crystal, space group, system, theory, remark, result
Ti4Nb2CN5, C2/m, "(100) surface, 13.6 Å film", r2SCAN meta-GGA, -, DOS within ~0.2 eV of EF 0.416 states/eV per atom
Pt6Cu5Sb, Immm, "(001) surface, 17.8 Å film", DFT (PBEsol), -, DOS within ~0.2 eV of EF 0.474 states/eV per atom
tetragonal SrLa₅In₄, P4/mmm, "(110) surface, slab thickness = 8.3 Å", optPBE-vdW, -, DOS within ~0.2 eV of EF 1.413 states/eV per atom
monoclinic Au₅Cu₄Ga₂, C2/m, "(100) surface, slab thickness = 12.8 Å", DFT-LDA, -, DOS within ~0.2 eV of EF 0.305 states/eV per atom
YbPt3, Pm-3m, -, SOGGA, -, DOS within ~0.2 eV of EF 0.943 states/eV per atom; average electron speed at the Fermi level 4.153 10⁵ m/s
Ge2SbS3, P21/m, "sheet, 2 layers", vdW-DF3-opt1, -, DOS within ~0.2 eV of EF 0.167 states/eV per atom
Y5RhPd4, P4/mmm, "(110) surface, 4.9 Å film", DFT (PBEsol), doubtful, DOS within ~0.2 eV of EF 0.704 states/eV per atom
orthorhombic HfCoSi₂, Cmcm, "(001) surface, slab thickness = 3.9 Å", r2SCAN meta-GGA, doubtful, DOS within ~0.2 eV of EF 0.764 states/eV per atom